Simulation summary

## Mo2Pt2Cu (I4mm)
SevenNet-0 (machine-learned potential) results
heat of formation: -0.2 eV atom⁻¹

## monoclinic ordered Zr$_{0.25}$Hf$_{0.75}$O$_{2}$ (#10)
MACE-MPA-0 (machine-learned potential) results
softest optical mode frequency at q = 0 (negative if unstable): 79.15 cm⁻¹